Q: What does r2SCAN+DMFT at 600 K with a U on the anions give for Ca2NiSbO6 (space group P-1) (double counting: following, bands: r2scan, kelvin: 600, wavelength: 633)?
A: The reflectivity at 633 nm (DMFT) is 15 %, the DMFT-calculated linear absorption coefficient for 633 nm light is 2.5 per μm, the photon energy at which an insulator's DMFT absorption coefficient reaches 5 μm⁻¹ is 0.7 eV and the solar-weighted absorptance of the 200-nm-thick insulator film from dynamical mean-field theory is 59 %.

Task: estimate the r2SCAN+DMFT at 600 K with no U on the anions result for inverse trirutile Cr2WO6 (space group P42/mnm) (double counting: following, bands: r2scan, kelvin: 600, wavelength: 633).
Answer: reflectivity at 633 nm (DMFT) 25 %, DMFT-calculated linear absorption coefficient for 633 nm light 5.4 per μm, photon energy at which an insulator's DMFT absorption coefficient reaches 5 μm⁻¹ 1.9 eV and solar-weighted absorptance of the 200-nm-thick insulator film from dynamical mean-field theory 45 %

Task: estimate the r2SCAN+DMFT at 600 K with no U on the anions result for TlBiNiMnO6 (space group Pc) (double counting: following, bands: r2scan, kelvin: 600, wavelength: 633).
Answer: reflectivity at 633 nm (DMFT) 29 %, DMFT-calculated linear absorption coefficient for 633 nm light 11.6 per μm, photon energy at which an insulator's DMFT absorption coefficient reaches 5 μm⁻¹ 1.5 eV and solar-weighted absorptance of the 200-nm-thick insulator film from dynamical mean-field theory 64 %

Q: What does r2SCAN+DMFT at 600 K with no U on the anions give for PrMoO3 (space group Pnma) (double counting: following, bands: r2scan, kelvin: 600, wavelength: 633)?
A: The reflectivity at 633 nm (DMFT) is 19 %, the DMFT-calculated linear absorption coefficient for 633 nm light is 14.2 per μm, the photon energy at which an insulator's DMFT absorption coefficient reaches 5 μm⁻¹ is 1.1 eV and the solar absorptance α_s of a 200 nm thick film (DMFT) is 75 %.

Q: What does r2SCAN+DMFT at 600 K with no U on the anions give for Nb3V2O6 (space group R3) (double counting: following, bands: r2scan, kelvin: 600, wavelength: 633)?
A: The reflectivity at 633 nm (DMFT) is 35 %, the DMFT-calculated linear absorption coefficient for 633 nm light is 14.4 per μm, the photon energy at which an insulator's DMFT absorption coefficient reaches 5 μm⁻¹ is 1.5 eV and the solar-weighted absorptance of the 200-nm-thick insulator film from dynamical mean-field theory is 68 %.

Q: What does r2SCAN+DMFT at 600 K with no U on the anions give for CoIr2SeS3 (space group R-3m) (double counting: following, bands: r2scan, kelvin: 600, wavelength: 633)?
A: The reflectivity at 633 nm (DMFT) is 36 %, the DMFT-calculated linear absorption coefficient for 633 nm light is 21.0 per μm, the photon energy at which an insulator's DMFT absorption coefficient reaches 5 μm⁻¹ is 1.1 eV and the solar-weighted absorptance of the 200-nm-thick insulator film from dynamical mean-field theory is 80 %.

Q: What does r2SCAN+DMFT at 600 K with no U on the anions give for VO (space group P63/mmc) (double counting: following, bands: r2scan, kelvin: 600, wavelength: 633)?
A: The reflectivity at 633 nm (DMFT) is 25 %, the DMFT-calculated linear absorption coefficient for 633 nm light is 15.4 per μm, the photon energy at which an insulator's DMFT absorption coefficient reaches 5 μm⁻¹ is 1.0 eV and the solar absorptance α_s of a 200 nm thick film (DMFT) is 78 %.

Task: estimate the r2SCAN+DMFT at 600 K with no U on the anions result for Co2GaRh3S8 (space group R-3m) (double counting: following, bands: r2scan, kelvin: 600, wavelength: 633).
Answer: reflectivity at 633 nm (DMFT) 38 %, DMFT-calculated linear absorption coefficient for 633 nm light 23.8 per μm, photon energy at which an insulator's DMFT absorption coefficient reaches 5 μm⁻¹ 1.0 eV and solar-weighted absorptance of the 200-nm-thick insulator film from dynamical mean-field theory 86 %

Task: estimate the r2SCAN+DMFT at 600 K with no U on the anions result for YTiO3 (space group Pca21) (double counting: following, bands: r2scan, kelvin: 600, wavelength: 633).
Answer: reflectivity at 633 nm (DMFT) 27 %, DMFT-calculated linear absorption coefficient for 633 nm light 24.1 per μm, photon energy at which an insulator's DMFT absorption coefficient reaches 5 μm⁻¹ 1.0 eV and solar-weighted absorptance of the 200-nm-thick insulator film from dynamical mean-field theory 86 %

Task: estimate the r2SCAN+DMFT at 600 K with no U on the anions result for NbV3O6 (space group R3) (double counting: following, bands: r2scan, kelvin: 600, wavelength: 633).
Answer: reflectivity at 633 nm (DMFT) 23 %, DMFT-calculated linear absorption coefficient for 633 nm light 15.2 per μm, photon energy at which an insulator's DMFT absorption coefficient reaches 5 μm⁻¹ 1.1 eV and solar-weighted absorptance of the 200-nm-thick insulator film from dynamical mean-field theory 81 %